We ran DFT-PBEsol on V_S× (next to 1 Hg and 5 Mg) in Mg₃HgS₄ (Cmmm) (relative to the pure elements, supercell of 32 atoms) and found that its formation energy is 1.61 eV.